First-principles data

According to r2SCAN, the (010) facet of HgLaRh in Cmcm has a surface energy σ of 0.9 J m⁻².